Calculations on SrSnS₃ (C2/m) with HSE06 yield an average distance from the Sr site to its 9 nearest neighbors of 3.286 Å.